According to HSE, a Ga vacancy with added H near the interface of Al2SiO5 on GaN(0001) (3.5 Å into the GaN from interface 1, the Ga face, (0001), of GaN against Al2SiO5) (remark: one site in one model; the defect moves or rebonds away from this site; includes a wider rearrangement of the stack; an unsure charge correction; this method missed its lab check) has a thermodynamic charge transition level ε(+4/+3) referenced to the GaN valence band maximum of 0.65 eV, a thermodynamic charge transition level ε(+3/+2) referenced to the GaN valence band maximum of 1.65 eV and a thermodynamic charge transition level ε(+3/-1) referenced to the GaN valence band maximum of 1.65 eV.

At the ωB97M-V/SMD//B3LYP-D4 level, In-O bond breaking by H2O, with assistance from NH3, in the water-solvated In(OH)2(H2O)-OIn(OH)2(H2O) cluster model of In2O3 (3 further explicit waters, etchant at 1 mol/L, hydrolysis) (remark: this method missed its lab check; includes the metal's uptake of water; the metal may hold too few waters; forms with a further bridge, which can be much lower, were left out) shows a reactant-complex free energy at 25 °C, referenced to the free reactants of -52.4 kJ/mol and a G(product complex) − G(separated reactants) at 25 °C of -17.5 kJ/mol.

At the rev-vdW-DF2 level, CHCHCH adspecies on the Si termination of Mo5Si3(110) shows a net charge of the adsorbed species by Bader analysis of -1.66 e, a work function change upon adsorption at one adsorbate per 1.01 nm² of -0.41 eV and a highest-frequency harmonic mode of the adsorbate of 3058 1/cm.

According to GGA-PBEsol, a random distribution of Zr on the W sublattice of W (Im-3m) (3.0 per 100 lattice sites) has a root-mean-square displacement of atoms from their ideal lattice positions of 0.02 angstrom and a maximum principal strain across cells, referenced to the volume-matched perfect crystal, with an uncertainty of up to 2 percentage points of 0.1 %.

According to r²SCAN, V_O defect in the interface region of a-ZrO2 on a-Al2O3 (0.9 Å into the amorphous Al2O3 from interface 1) (remark: one site in one model; a metastable level in HSE06; includes a wider rearrangement of the stack; a lower structure may be missing; the same calculation in HSE06 missed its lab check) has a trap energy E_T − E_V for the +2/+1 transition, with respect to the a-ZrO2 valence band of 3.56 eV.

According to RPBE//r2SCAN+rVV10, the reaction O-Sn(iPr)(NMe2)2* + H2O → O-Sn(iPr)(NMe2)(OH)* + HNMe2 (co-reactant's ligand exchange; following O-H* + Sn(iPr)(NMe2)3 → O-Sn(iPr)(NMe2)2* + HNMe2; the grafted Sn is bonded to one O of the surface) on hydroxylated rutile SnO2(110) with 4.7 terminal OH and 4.7 μ-OH per nm² (1.29 nm² cell) (remark: not checked against measurements; charge probably enters the slab's conduction band, so it's sensitive to the k-mesh and method; sensitive to the slab's thickness) has an E(separated products, best site found) − E(separated reactants) of -0.65 eV.

According to r²SCAN, La diffusion via vacancies in Al1 Ni1 (Pm-3m) (on Al's site, paired with a vacancy of Al) (remark: not checked against measurements; activation energies built on it missed their lab check) has a migration barrier in all three dimensions of 3.21 eV and a highest saddle-point energy for solute jumps, relative to the most stable solute–vacancy pair of 3.21 eV.

According to rev-vdW-DF2, the reaction Si2H6* → 2 SiH3* on Si-terminated Mo3Si(110) precovered with 7.4 Br per nm² (1.35 nm² cell) (remark: the saddle has no imaginary mode on a rigid slab; the layer rearranges into a higher form than its reference, and a lower one may exist; the saddle is mainly another motion than the bond's breaking) has a d_TS(Si–Si) of the breaking bond of 3.42 angstrom, a net adsorbate charge at the transition state from Bader analysis of -0.18 e and a ΔZPE‡ (forward) of 0.02 eV.